First-principles data

HSEsol gives orthorhombic Cd4P2I3 (space group Pbca) a calculated minimum direct band gap of 2.37 eV.
r2SCANh predicts that triclinic CuSO4·5H2O (space group P-1) has a calculated minimum direct band gap of 3.35 eV.
DD-r2SCANH predicts that orthorhombic CsTmZnTe3 (space group Cmcm) (geometry optimized at the r²SCAN+rVV10 level) (remark: 4f levels left out) has a calculated minimum direct band gap of 2.58 eV.
r2SCANh predicts that monoclinic Li2SO4·H2O (space group P2_1) has a calculated minimum direct band gap of 7.44 eV.